First-principles data

formula; symmetry; system; functional; remark; result
(121)-oriented MgMnTiO₄ surface; Imma, no. 74; -; r2SCAN; -; surface energy 1.06 J/m2
FeB-type YPt; -; -; r2SCAN+rVV10; -; bulk modulus 114 GPa
RbYMnWO6; P21; -; r2SCAN+U; -; "max. atomic moment 4.03 μ_B; net magnetization 0.00 T; lowest energy among non-FM spin configurations, referenced to FM -4 meV per magnetic atom"
Ti₄CO₅; C2/m, no. 12; -; r2SCAN; -; "density 4.34 g/cm^3; formation energy ΔEcp relative to the most competing phases 51 meV atom⁻¹; E_coh 6.80 eV atom⁻¹; density of states at the Fermi level 0.38 per eV per atom"
(101̄4)-oriented ordered Hf₀.₅Ti₀.₅C surface; R3̄m, no. 166; -; r2SCAN; -; E_vac − EF 4.35 eV
Gd₅C₂Cl₉; P2₁/c, no. 14; -; r2SCAN; -; "shear modulus 11 GPa; tensile modulus 28 GPa"
InGeSe; R3̄m, no. 166; -; Boltzmann equation in the hybrid HSE06+D3; -; "κL,max/κL,min at 300 K (HSE06, BTE) 6.04; fractional contribution of the wave-like channel to κph at T = 300 K (BTE, HSE06 force constants) 0.34 %; average fractional linewidth Γ/ω at T = 300 K from the HSE06 phonon BTE 0.55 %; min. principal κL (300 K, BTE, HSE06) 2.76 W/(m K); orientationally averaged κph at T = 300 K from the BTE with HSE06 force constants 12.03 W/(m K); average lattice thermal conductivity at 300 K for a grain size of 20 nm (HSE06) 2.854 W/(m K)"
(0001)-oriented Ba₇Al₁₃ surface; P3̄m1, no. 164; -; r2SCAN; -; surface energy 0.47 J/m2
Sc₄C₃; I4̄3d, no. 220; -; r2SCAN; -; r2SCAN lattice thermal conductivity for 50 nm grains normalized to the bulk value at 300 K 68.7 %
Sc₂Au₂Sn; P4/mbm, no. 127; -; r2SCAN, from the optical spectrum; -; conduction-electron plasma energy 4.14 eV
(111)-oriented Mo₂Be surface; I4/mcm, no. 140; -; r2SCAN; -; E_vac − EF 4.31 eV
Gd₅Te₇; P1̄, no. 2; temperature: 300; Boltzmann equation in r2SCAN; "without scattering by electrons or spins; metallic, and in good metals electrons carry most of the heat; the lattice part leaves out scattering by electrons, so may be too high"; "average κL at 300 K (BTE, r2SCAN) 2.45 W/(m K); smallest principal value of the lattice thermal conductivity tensor at 300 K calculated with the r²SCAN functional 1.88 W/(m K); r2SCAN anisotropy ratio (max/min) of the lattice thermal conductivity κL at 300 K 1.54"
SrPdP; P6₃/mmc, no. 194; -; r2SCAN; -; "density 5.66 g/cm^3; formation energy ΔEcp relative to the most competing phases -51 meV atom⁻¹; E_coh 4.21 eV atom⁻¹; density of states at the Fermi level 0.46 per eV per atom"
Sc11Ga10; I4/mmm; -; r2SCAN; -; heat of formation -0.65 eV atom⁻¹
ThAl3; P63/mmc; (20-21) surface; r2SCAN; -; E_vac − EF 4.01 eV
NiV₂O₄(SeO₃)₂; P1̄, no. 2; -; r2SCAN+U; -; theoretical VBM–CBM gap 2.30 eV